DFT results

| Formula | Space group | System | Theory | Remark | Result |
|---|---|---|---|---|---|
| TiSnNbS$_{6}$ | P-31c, trigonal | - | HSE06 hybrid DFT | - | theoretical VBM–CBM gap 0.00 eV |
| Ag$_{6}$Cu | C2/m, monoclinic | +1.8% [100]/[010] shear strain | r2SCAN meta-GGA | - | energy relative to the unstrained structure 0.772 meV/atom; stress in shear 0.853 GPa |
| β-lutetium disilicate | - | +2.25% [001]/[010] shear strain | PET-OMAD-S (machine-learned potential) | - | energy relative to the unstrained structure 1.427 meV/atom; stress in shear 1.598 GPa |
| La$_{3}$LuSc$_{2}$O$_{9}$ | P3m1, trigonal | (0001) biaxial strain, ε = -2% | HSE06 hybrid DFT | - | theoretical minimum direct energy gap 4.553 eV; energy relative to the unstrained structure 9.601 meV/atom; average in-plane normal stress (+ tensile, − compressive) -5.525 GPa |
| C$_{4}$F$_{6}$ | R-3m, rhombohedral | under biaxial strain of +3% in the (0001) plane, other dimensions fixed | r2SCAN+D3(BJ) | without LO-TO splitting | highest Γ-point phonon frequency 2386 cm^-1 |
| In$_{2}$NAs | P3m1, trigonal | - | SevenNet-l3i5 (machine-learned potential) | - | formation energy from the elements 0.23 eV atom⁻¹ |
| In$_{2}$AlP$_{3}$ | Imm2, orthorhombic | - | GGA-PBEsol | - | cell volume per atom 23.6 Å^3/atom |
| Ni$_{2}$PtCu$_{4}$Al$_{3}$ | P3m1, trigonal | at p = 8 GPa | GGA-PBEsol | - | cell volume per atom 13.0 Å^3/atom |
| BaSr$_{2}$Mg$_{3}$O$_{6}$ | C2, monoclinic | +4.5% [100]/[010] shear strain | GGA-PBEsol | - | CBM effective mass 0.39 m0 |
| wurtsalt ZnZrN$_{2}$ | - | - | GGA-PBEsol | - | Debye characteristic temperature from elastic data 533.4 K |
| Nb2MoS2Se4 | P3m1 | - | PET-OMat-S (machine-learned potential) | doubtful: it includes the strain energy of another functional's geometry | formation energy from the elements -0.80 eV atom⁻¹ |
| KAgO$_{2}$ | Pmmm, orthorhombic | - | HSE06 hybrid DFT | - | theoretical minimum direct energy gap 2.840 eV |
| Ag$_{2}$CdSnTeS$_{2}$Se | Cm, monoclinic | - | PET-MAD-S 1.6+D3(BJ) (machine-learned potential) | - | cell volume per atom 26.8 Å^3/atom |
| hcp Al | P63/mmc | -1.6% uniaxial strain along [0001] | EAM (force field) | - | energy relative to the unstrained structure 0.590 meV/atom; longitudinal stress in uniaxial tension (+) or compression (−) -0.678 GPa |
| Mn3B | I-42m | - | r2SCAN meta-GGA | - | formation energy from the elements 0.03 eV atom⁻¹ |
| VZr$_{3}$S$_{7}$Se | P3m1, trigonal | - | HSE12s | - | magnetic moment per atom 0.08 μB per atom |
| Mg$_{3}$Zn$_{4}$Te$_{7}$ | Cm, monoclinic | - | SevenNet-l3i5 (machine-learned potential) | - | wavenumber of the lowest-lying optical phonon at the Brillouin zone centre (negative if imaginary) 37.40 cm^-1 |
| Al$_{3}$ScO$_{6}$ | R-3, rhombohedral | - | GGA-PBEsol | - | bulk modulus 208 GPa |
| Mn$_{2}$CuC | R-3m, rhombohedral | with the lattice vectors of Mn$_{2}$ZnC | r2SCAN meta-GGA | - | mean distance to the closest neighbouring atom 2.160 Å; average distance from the Cu site to its 12 nearest neighbors 2.759 Å |
| Al$_{2}$GeO | I-42d, tetragonal | - | SevenNet-l3i5 (machine-learned potential) | - | formation energy from the elements -0.98 eV atom⁻¹ |
| orthorhombic zinc silicon nitride | - | - | DD-RSH-CAM | - | theoretical minimum direct energy gap 5.888 eV; median optical transition energy E$_{med}$ 11.41 eV |
| MnCr$_{2}$Co$_{3}$ | C2/m, monoclinic | with the lattice vectors of MnPt$_{2}$Co$_{3}$ | PBEsol+DMFT | - | largest paramagnetic-state d-shell local moment at long times 3.485 μB; largest instantaneous d-shell magnetic moment 3.668 μB |
| Mg$_{3}$CdZn$_{3}$O$_{7}$ | R3m, rhombohedral | - | MACE-MPA-0 (machine-learned potential) | - | wavenumber of the lowest-lying optical phonon at the Brillouin zone centre (negative if imaginary) 39.90 cm^-1 |
| Cs2TiWN4 | I-4 | - | r2SCAN meta-GGA | doubtful | harmonic mean of the directional hole effective masses 0.601 m0 |